When K3B6O10Cl (R3m) is calculated with MS-PBEl, the calculated width of the largest electronic gap close to EF is 6.312 eV and the calculated HOMO-LUMO gap is 6.312 eV.
We ran DD-RSH-CAM on the point defect Si_P (site 4 of 4) in Al₃In₃P₄As₂ (P3m1, #156) (1 in 12) (remark: doubtful) and found that its cell spin magnetic moment is 0.000 Bohr magnetons and its max. atomic spin moment ms is 0.000 Bohr magnetons.
We ran rev-vdW-DF2 on Cu₂SrSe₂ (112̄0) (P3̄m1, #164) (4.1 Å film) and found that its conduction band minimum below the vacuum level is 2.98 eV.
We ran rMGGAC on SrSiS₃ (Pm3̄m, #221) and found that its electronic density of states near the Fermi level (within about 0.4 eV) is 0.335 states/eV per atom.
When Ag₈Sc (110) (I4/mmm, #139) (12.2 Å film) is calculated with HISS, the calculated Eg is 0.00 eV.
We ran DFT (LDA) on In₄CuNi (101) (P4/mmm, #123) (10.7 Å film) (remark: doubtful) and found that its electronic density of states near the Fermi level (within about 0.2 eV) is 0.500 states/eV per atom.
We ran HSE12 on WTi₆O₁₂ (101̄1) (R3̄, #148) (11.3 Å film) and found that its calculated Eg is 0.45 eV.
We ran DFT-r2SCAN on the (010) surface of TiV6Mo5 (Cmmm) (6.5 Å film) and found that its average distance from each atom to its closest neighbor is 2.601 Å, its film thickness measured between the outermost atomic centers is 4.322 Å and its shortest interatomic distance is 2.583 Å.